Simulation summary

crystal  symmetry  case  functional  remark  result
non-crystalline Ga-Zn oxide of metal composition Ga:Zn = 2:1  -  O atom (bonded to 2 Ga and 1 Zn; 3.07 Å from the defect) at an O vacancy holding one H (charge -1; as H on metal; the missing O was bonded to 3 Ga; nearest metals Ga at 1.6 Å, Ga at 1.7 Å, Ga at 2.2 Å, Zn at 3.3 Å and Ga at 3.5 Å)  HSE06 on r²SCAN geometries  such values missed their lab check; a learned potential made the glass; metals trap two of the electrons  ¹⁷O quadrupolar coupling constant C_Q 4.73 MHz
diffusive transport of beryllium in the bulk of rhodium  -  -  RPBE  the same calculation in r2SCAN missed its lab check  energy penalty for substitutional occupancy by Be relative to its most stable state there 0.00 eV; energy difference between the substitutional Be–vacancy pair on Rh sites and the most stable state of Be there 1.68 eV; Be interstitial(cy) energy relative to the Be ground-state configuration there 1.21 eV
Ge4SeS3  P-1  Ga on Ge's site, an ordered alloy, on the 2i site with 3 S neighbours at a mean 2.44 Å  r²SCAN+rVV10 with HSE06 band edges  this method missed its lab check  ε(0/+1) − E_v 0.27 eV; E_c − ε(0/+1) 1.35 eV; ε(-1/0) − E_v 0.54 eV; E_c − ε(-1/0) 1.08 eV
bare (10-10) surface of AlN  -  ordered monolayer of the phosphonic acid C6H6F9O3P (R-PO(OH)2 → RPO3H* + H*, R = 1H,1H,2H,2H-perfluorohexyl, H* on a surface anion), surface density 2.16 molecules per nm², 1 in each cell  rev-vdW-DF2  this kind of calculation missed its lab check; protons moved, so the layer isn't quite the equation's product  molecular layer thickness, taken as the vertical distance from the uncoated surface's top atom to the layer's top atom, H not counted 7.8 angstrom